Computed values

UPtAl(10-10) slab [P-62m, #189], top layer U, then Pt
functional: r2SCAN meta-GGA
WF: 2.99 eV

LaV2Al20(111) slab [Fd-3m, #227], top layer 3 Al, then VAl3
functional: r2SCAN meta-GGA
WF: 4.33 eV

Ba2AgTeO6 [I4/m], (001) surface, ending in half a plane of Ba over O
functional: r2SCAN meta-GGA
WF: 3.37 eV

Sc2Rh5P2(101) slab [P4/mmm, #123], top layer Sc, then P
functional: r2SCAN meta-GGA
WF: 4.03 eV